{"formula": "LaTaN2O", "sg": "Pbcm", "xc": "PBEsol", "cell volume per atom [Å^3/atom]": 13.0}
{"formula": "Hf3Zr5Au8In4", "sg": "Amm2", "xc": "SOGGA11", "cell volume per atom [Å^3/atom]": 20.5}